Calculated properties

| Crystal | Symmetry | System | Functional | Remark | Result |
|---|---|---|---|---|---|
| ScCoGa3 | Pm-3m | - | rVV10 | - | near-Fermi-level density of states (DOS, window half-width ≈ 0.4 eV) 0.514 states/eV per atom |
| rhombohedral barium disilicide (BaSi2) | R-3m, no. 166 | La substituting for Ba (La_Ba), 1 out of 8 | DFT (PBEsol) | doubtful | near-Fermi-level density of states (DOS, window half-width ≈ 0.4 eV) 0.339 states/eV per atom |
| CdZn2S2Te | P3m1 | (11-20) surface, 8.1 Å film | r2SCAN+D3(BJ) | - | specific surface energy 0.45 J m⁻² |
| cubic Ti3Sb(311) surface | Pm-3m, no. 221 | slab thickness = 12.4 Å | PET-OMat-S (machine-learned potential) | - | specific surface energy 1.43 J m⁻² |
| Mg3La2Zn3 | R3m | - | DFT (r2SCAN) | - | cell parameter a 5.068 Å; c-axis lattice parameter 24.81 Å |
| orthorhombic Mg2Rh3Si | Cmmm, no. 65 | - | PET-OMAD-S (machine-learned potential) | without LO-TO splitting | highest Γ-point phonon frequency 373 cm^-1 |
| Ni5SiSe2 | - | two-dimensional crystal | DFT (PBEsol) | - | work function Φ 4.61 eV |
| monoclinic Li2PbGeS3Se(010) surface | Cm, no. 8 | slab thickness = 9.2 Å | EV93 | - | IP 4.88 eV |